Compound & Space group & System & Functional & Intrinsic resistivity at 300 K [μΩ-cm] \\
\hline
SrZn2 & P6/mmm & - & DFT-PBEsol & 17.9 \\
TiCu2Ge & P4/mmm & - & DFT-PBEsol & 21.9 \\
NiNbP2 & P63/mmc & - & DFT-r2SCAN & 16.4 \\
Sc4ZrO4 & I4/m & at the lattice parameters of Sc4ZrN4 & DFT-PBEsol & 47.0 \\
W2Ti2GeSi7 & P4mm & - & DFT-r2SCAN & 19.1 \\
Ni2CuIn3 & Cmmm & - & DFT-r2SCAN & 7.4 \\
LuRuIn5 & P4/mmm & at the lattice parameters of LaRuIn5 & DFT-PBEsol & 24.4 \\
Rh5Al & P4/mmm & - & DFT-PBEsol & 12.4 \\
CuTaGe & I4/mmm & - & DFT-PBEsol & 27.1 \\
W5Mo & P-3m1 & - & DFT-r2SCAN & 5.1 \\
Ta2GaC & R3m & - & DFT-PBEsol & 15.8 \\
NbIrGa & P-62m & - & DFT-PBEsol & 43.2 \\
NbPt3 & P63/mmc & - & DFT-r2SCAN & 41.1 \\
Ag2LaPtGa & I4mm & - & DFT-r2SCAN & 22.9 \\
RuCu & P4/nmm & - & DFT-PBEsol & 9.4 \\
W2NbCN2 & Imm2 & on the lattice of Ta2NbCN2 & DFT-r2SCAN & 31.9 \\